DFT results

Crystal	Space group	Case	Theory	Remark	μ_p (∥ strained plane, avg., 300 K) [cm² V⁻¹ s⁻¹]	experiment
Al2PSb	P-4m2, #115	+1% equibiaxial strain in (110)	PBEsol on HSE06 bands with spin–orbit coupling	doubtful	627.5	-
ScInAl2N4	R-3m, #166	-	PBEsol on HSE06 bands with spin–orbit coupling	-	52.53	-
BeCN2	I-4m2, #119	+4.5% equibiaxial strain in (001)	PBEsol on HSE06 bands with spin–orbit coupling	doubtful	44.48	-
wurtzite BeTe	-	-	PBEsol on HSE06 bands with spin–orbit coupling	doubtful	982.3	BeTe (zincblende, F-43m): hole mobility = 20 cm²/(V s) (298 K)